Within r²SCAN+SOC, a (100)-oriented monoclinic Mo4 Ta1 Ti2 W2 surface [C2/m] (19.1 Å thick layer) is found to have a γ_surf of 3.19 J/m^2.

Within DFT-PBEsol, a (110)-oriented orthorhombic Ca1 Cu2 Ga4 Y1 surface [Amm2] (8.9 Å thick layer) is found to have a γ_surf of 1.40 J/m^2.

Within LAK, a (010)-oriented monoclinic Ge2 Se1 Sn1 Te2 surface [Cm] (8.4 Å thick layer) (remark: doubtful: it includes the strain energy of another functional's geometry) is found to have a γ_surf of 0.03 J/m^2.

Within DFT-HSE06, a (110)-oriented tetragonal ordered Ta1.5Nb0.5Mo surface [P4/mmm] (4.5 Å thick layer) (remark: doubtful: it includes the strain energy of another functional's geometry) is found to have a γ_surf of 2.83 J/m^2.

a (100)-oriented tetragonal Pt1 Rh2 Ru1 surface [I4/mmm] (9.5 Å thick layer) was studied in DFT-r2SCAN, where its γ_surf equals 2.71 J/m^2.

a (100)-oriented orthorhombic In1 O4 Ta1 surface [Cmmm] (6.8 Å thick layer) was studied in DFT-HSE06, where its γ_surf equals 1.70 J/m^2.

Within DFT-r2SCAN, a (110)-oriented cubic H6 Li1 Na2 Rh1 surface [Fm-3m] (10.2 Å thick layer) is found to have a γ_surf of 0.61 J/m^2.

The (11-20) surface of CoNiAl6 [R3m] (6.9 Å film) was studied in DFT-PBEsol, where its γ_surf equals 1.32 J/m^2.

Within DFT-PBEsol, a (100)-oriented tetragonal Co1 La1 O1 P1 surface [P4/nmm] (7.8 Å thick layer) is found to have a γ_surf of 1.11 J/m^2.

Within DFT-PBEsol, a (110)-oriented tetragonal Ge1 In2 Te1 surface [I-42d] (6.8 Å thick layer) is found to have a γ_surf of 0.45 J/m^2.

a (010)-oriented orthorhombic Pd1 Sn1 Zr1 surface [Pnma] (9.0 Å thick layer) was studied in HSE12s (remark: doubtful: it includes the strain energy of another functional's geometry), where its γ_surf equals 1.56 J/m^2.

a (100)-oriented tetragonal H4 Pd1 Rb2 surface [P42/mnm] (8.7 Å thick layer) was studied in PET-OMAD-S (machine-learned potential), where its γ_surf equals 0.20 J/m^2.

Within r²SCAN+SOC, a (11-20)-oriented hexagonal Al1 Au1 Ti1 surface [P-6m2] (10.9 Å thick layer) (remark: doubtful: it includes the strain energy of another functional's geometry) is found to have a γ_surf of 1.82 J/m^2.

Within SG4, a (100)-oriented tetragonal Hf1 Mo1 Zr1 surface [I4mm] (5.0 Å thick layer) (remark: doubtful: it includes the strain energy of another functional's geometry) is found to have a γ_surf of 2.09 J/m^2.

Within HSE12s, a (010)-oriented orthorhombic Mo3 V1 surface [Immm] (4.4 Å thick layer) (remark: doubtful: it includes the strain energy of another functional's geometry) is found to have a γ_surf of 3.26 J/m^2.

a (110)-oriented orthorhombic Po2 Rb3 Se2 Ta1 surface [Fmm2] (12.7 Å thick layer) was studied in DFT-r2SCAN, where its γ_surf equals 0.18 J/m^2.

Within MACE-MPA-0 (machine-learned potential), the (110) surface of Ta5Mo3 [P4/mmm] (9.1 Å film) is found to have a γ_surf of 2.63 J/m^2.

Within DFT-HSE06, a (11-20)-oriented rhombohedral As1 Ga1 In1 N1 surface [R3m] (9.3 Å thick layer) (remark: doubtful: it includes the strain energy of another functional's geometry) is found to have a γ_surf of 0.13 J/m^2.

a (10-10)-oriented trigonal Mg2 Pd4 Sc3 surface [P-3m1] (7.9 Å thick layer) was studied in r²SCAN+SOC, where its γ_surf equals 1.36 J/m^2.

a (010)-oriented monoclinic Au2 La2 Ni1 surface [C2/m] (8.0 Å thick layer) was studied in DFT-PBEsol, where its γ_surf equals 1.17 J/m^2.

a (11-20)-oriented hexagonal As1 Au1 Ca1 surface [P63mc] (8.8 Å thick layer) was studied in DFT-r2SCAN (remark: doubtful), where its γ_surf equals 0.81 J/m^2.

Within DFT-PBEsol, a (100)-oriented monoclinic O1 Sc6 Zr2 surface [C2/m] (11.6 Å thick layer) is found to have a γ_surf of 1.48 J/m^2.

a (110)-oriented tetragonal Al2 Cu1 Ni3 surface [P4/mmm] (8.2 Å thick layer) was studied in HISS (remark: doubtful: it includes the strain energy of another functional's geometry), where its γ_surf equals 1.78 J/m^2.

Within DFT-PBEsol, a (010)-oriented monoclinic Al1 Ga1 S2 Se1 surface [Cm] (9.3 Å thick layer) (remark: doubtful: the cells may differ in a second way, such as a distortion that only some of them made, so their differences needn't come from the stated change) is found to have a γ_surf of 0.49 J/m^2.

Within PET-OMat-S (machine-learned potential), a (100)-oriented monoclinic Fe3 Ir8 surface [C2/m] (8.1 Å thick layer) is found to have a γ_surf of 2.95 J/m^2.

Within DFT (LDA), a (010)-oriented monoclinic Co1 P1 S1 surface [P21/c] (8.0 Å thick layer) is found to have a γ_surf of 1.89 J/m^2.

Within TM, the (100) surface of Sn2Ge3SeTe4 [Imm2] (4.2 Å film) (remark: doubtful: it includes the strain energy of another functional's geometry) is found to have a γ_surf of 0.29 J/m^2.

a (0001)-oriented trigonal B1 La2 Pd6 surface [P-3m1] (21.2 Å thick layer) was studied in HSE12s (remark: doubtful: it includes the strain energy of another functional's geometry), where its γ_surf equals 0.87 J/m^2.

a (010)-oriented orthorhombic Cu2 Ge1 S1 Se2 surface [Imm2] (11.5 Å thick layer) was studied in DFT-HSE06 (remark: doubtful: it includes the strain energy of another functional's geometry), where its γ_surf equals 0.19 J/m^2.

Within EAM (force field), the (11-20) surface of CoAg3Al3 [R3m] (5.7 Å film) is found to have a γ_surf of 1.16 J/m^2.

a (100)-oriented monoclinic K2 Sn3 Te5 surface [C2/m] (13.6 Å thick layer) was studied in DFT-PBEsol, where its γ_surf equals 0.14 J/m^2.

Within DFT-HSE06, a (001)-oriented orthorhombic Fe1 Nb8 surface [Fmmm] (13.6 Å thick layer) (remark: doubtful: it includes the strain energy of another functional's geometry) is found to have a γ_surf of 2.45 J/m^2.